[r2SCAN meta-GGA] LiNbO3-type zinc metatitanate, Cu on the Zn site, substituted fraction x = 1/8: net μ_spin per cell = 1 μB, largest single-site spin moment (m_max) = 0.681 μB
[DFT-LDA] Mg2Zn2STe3 in Pm, neutral Mg-site vacancy (next to 4 Te), calculated in a cell of 32 atoms (remark: doubtful: the moment doesn't fit the electron count, so bands are partly filled on this k-mesh): net μ_spin per cell = 1.033 μB, largest single-site spin moment (m_max) = 0.221 μB
[r²SCAN+D3(BJ)-ATM] Ba2IrZnO6 in Fm-3m, Cl on the O site, substituted fraction x = 1/18 (remark: not the ground state): net μ_spin per cell = 8 μB, largest single-site spin moment (m_max) = 1.297 μB
[optB88-vdW] O1-nickel dioxide, Zn on the Ni site, x_Zn = 16.7%: net μ_spin per cell = 2 μB, largest single-site spin moment (m_max) = 0.222 μB
[HSE06 hybrid DFT] Cr4BiSe8 in R-3m, neutral Se vacancy (site 1 of 2), 26-atom cell: net μ_spin per cell = 24.01 μB, largest single-site spin moment (m_max) = 3.269 μB
[mBEEF] CrGaB2O6 in R-3, neutral B vacancy, 40-atom cell: net μ_spin per cell = 9 μB, largest single-site spin moment (m_max) = 2.927 μB
[r²SCAN+rVV10] GeBi2Te4 in R-3m, W substituting for Bi, 1 in 8: net μ_spin per cell = 3 μB, largest single-site spin moment (m_max) = 2.107 μB
[PBEsol+SOC] pyrite-type SiN2, Co on the Si site, substituted fraction x = 1/16: net μ_spin per cell = 0.996 μB, largest single-site spin moment (m_max) = 0.643 μB, magnitude of the largest atomic orbital magnetic moment = 0.003 μB
[DFT (PBEsol)] Ca4BiTe2I in I4/mmm, Sn on the Bi site, substituted fraction x = 1/4 (remark: doubtful): net μ_spin per cell = 0.250 μB, largest single-site spin moment (m_max) = 0.078 μB
[M05-2X] Cs2Ba3Cu2Sb2S10 in P-1, Sn on the Sb site, substituted fraction x = 1/4: net μ_spin per cell = 1 μB, largest single-site spin moment (m_max) = 0.210 μB
[DFT (PBEsol)] Sr2VN3 in C2/c, Ti on the vanadium site, substituted fraction x = 1/4: net μ_spin per cell = 0.995 μB, largest single-site spin moment (m_max) = 0.172 μB
[SOGGA] In3GaP2As2 in P-4m2, Pb substituting for In (site 3 of 3), 1 in 12 (remark: doubtful): net μ_spin per cell = 0.204 μB, largest single-site spin moment (m_max) = 0.025 μB
[TASK] triclinic CaSi2O5, Bi on the Si site (site 2 of 5), substituted fraction x = 1/8: net μ_spin per cell = 1 μB, largest single-site spin moment (m_max) = 0.202 μB
[HISS] chalcopyrite cadmium tin arsenide, Gd on the Cd site, substituted fraction x = 1/8 (remark: doubtful): net μ_spin per cell = 7.001 μB, largest single-site spin moment (m_max) = 7.064 μB
[N12] Y6NiI10 in P-1, Te on the I site (site 2 of 5), x_Te = 5%: net μ_spin per cell = 0.998 μB, largest single-site spin moment (m_max) = 0.084 μB
[r²SCAN+D3(BJ)-ATM] delafossite AgInO2 in R-3m, Sb substituting for Ag, 1 in 7: net μ_spin per cell = 2 μB
[DFT (PBEsol)] BaMnS2O8 in P321, neutral O-site vacancy (4-fold site), calculated in a cell of 36 atoms: net μ_spin per cell = 15 μB, largest single-site spin moment (m_max) = 4.292 μB
[SCAN+rVV10] MgZn5O6 in Pm, Ag on the Zn site (site 3 of 5), substituted fraction x = 1/10: net μ_spin per cell = 1 μB, largest single-site spin moment (m_max) = 0.307 μB
[PBEsol+SOC] La2GeMoO8 in I-4, neutral Ge-site vacancy, calculated in a cell of 48 atoms: net μ_spin per cell = 3.978 μB, largest single-site spin moment (m_max) = 0.611 μB, magnitude of the largest atomic orbital magnetic moment = 0.004 μB
[r2SCAN meta-GGA] L12 Pd3Sn in Pm-3m, Ru substituting for Sn, 1 in 8 (remark: doubtful: the moment doesn't fit the electron count, so bands are partly filled on this k-mesh): net μ_spin per cell = 4.37 μB, largest single-site spin moment (m_max) = 2.650 μB
[DFT-LDA] InAl4BAs6 in P3m1, Ge substituting for As (site 4 of 6), 1 in 24 (remark: doubtful): net μ_spin per cell = 0.000 μB, largest single-site spin moment (m_max) = 0.000 μB
[DFT (PBEsol)] ScInAl2N4 in Pmm2, Zn on the Al site (site 1 of 2), substituted fraction x = 1/8 (remark: doubtful): net μ_spin per cell = 0.480 μB, largest single-site spin moment (m_max) = 0.068 μB
[SOGGA] MgLa2MnO6 in R-3, Cu on the Mg site, substituted fraction x = 1/4: net μ_spin per cell = 13 μB, largest single-site spin moment (m_max) = 2.677 μB
[DFT (PBEsol)] Cu2ZnO4 in C2/c, neutral Zn-on-Cu antisite, 28-atom cell (remark: doubtful: it relaxed to a cell whose proportions differ from the given one's by over 8%): net μ_spin per cell = 0.997 μB, largest single-site spin moment (m_max) = 0.151 μB
[r²SCAN+D3(BJ)] In3AlAs4 in Cm, neutral In-on-As antisite defect (site 4 of 8), calculated in a cell of 48 atoms (remark: doubtful: the moment doesn't fit the electron count, so bands are partly filled on this k-mesh): net μ_spin per cell = 0.667 μB, largest single-site spin moment (m_max) = 0.088 μB
[DFT-LDA] arsenic(III) oxide (As2O3), Si on the As site (site 2 of 2) in a sheet, substituted fraction x = 1/8: net μ_spin per cell = 1 μB, largest single-site spin moment (m_max) = 0.269 μB
[PBEsol+SOC] Sr2PrSbO6 in P21/c, neutral Pr-site vacancy, calculated in a cell of 40 atoms (remark: doubtful): net μ_spin per cell = 2.85 μB, largest single-site spin moment (m_max) = 1.060 μB, magnitude of the largest atomic orbital magnetic moment = 0.650 μB
[rVV10] IrS2O8 in C2/m, Cl on the O site (site 1 of 3), substituted fraction x = 1/24: net μ_spin per cell = 2 μB, largest single-site spin moment (m_max) = 0.434 μB
[r2SCAN meta-GGA] ScNiF5 in C2/c, neutral F-site vacancy (3-fold site), calculated in a cell of 28 atoms (remark: not the ground state): net μ_spin per cell = 7 μB, largest single-site spin moment (m_max) = 1.766 μB
[vdW-DF-C09] BaVO3Cl in Pnma, N on the O site (2-fold site), substituted fraction x = 1/24: net μ_spin per cell = 1 μB, largest single-site spin moment (m_max) = 0.554 μB
[HSE06 hybrid DFT] Ga2Al2NP3 in P3m1, neutral N-on-Al antisite defect (next to 4 P), calculated in a cell of 32 atoms (remark: doubtful): net μ_spin per cell = 0.500 μB, largest single-site spin moment (m_max) = 0.052 μB
[MVS] Al4PAsSb2 in P3m1, neutral Sb vacancy (site 2 of 2), 32-atom cell (remark: doubtful): net μ_spin per cell = 1.038 μB, largest single-site spin moment (m_max) = 0.083 μB